DFT results

formula  system  functional  remark  principal ⁴⁵Sc hyperfine value (smallest in size) [MHz]  principal ⁴⁵Sc hyperfine value (middle in size) [MHz]  principal ⁴⁵Sc hyperfine value (largest in size) [MHz]  core-polarization part of the isotropic ⁴⁵Sc hyperfine coupling [MHz]
wurtzite AlN  nearest-neighbor Li_Al–Sc_Al pair, charge +1, spin 3/2, about Cs symmetry, nucleus: Sc with 4 N at 2.03 to 2.08 Å, part of the defect, 3.02 Å from the atom with the most spin  HSE  transition-metal guests' couplings missed their lab check  -0.49  -0.79  2.96  0.00